* Pt3S2Se4, sheet: HSEsol IP 6.34 eV